Simulation summary

At the DFT-PBEsol level, ordered Mg0.25Cd0.75Te in P-43m shows an electron effective mass of 0.09 mₑ. According to DFT-PBEsol, AlGaSSe2 in Cc has an electron effective mass of 0.21 mₑ. At the r2SCAN+rVV10 level, ZnBeTe2 in Pmc21 shows an electron effective mass of 0.32 mₑ. According to HSE06+D3, GaAgP2S6 in C2 has an electron effective mass of 0.39 mₑ. According to r2SCAN+rVV10, a 2D slab of Bi2OS2 in C2/m (1 ML) has an electron effective mass of 0.59 mₑ. At the BEEF-vdW level, SnFrAs in P63mc shows an electron effective mass of 0.87 mₑ. At the optB86b-vdW level, Th2S2SeH2 in R-3m shows an electron effective mass of 0.73 mₑ. According to vdW-DF, B3PN2 in Cmcm has an electron effective mass of 0.60 mₑ. At the DFT (LDA) level, a 2D slab of CdCl2 in R-3m (2-layer-thick film) shows an electron effective mass of 0.38 mₑ. According to HLE17, IrKTeSe in C2/m (remark: doubtful) has an electron effective mass of 0.39 mₑ. At the DFT (r2SCAN) level, ordered Sr2ZnSb1.5P0.5 in Cm shows an electron effective mass of 0.57 mₑ. According to DFT-PBEsol, AlLaSiO5 in C2/c (remark: doubtful: two programs disagree under PBEsol) has an electron effective mass of 0.63 mₑ.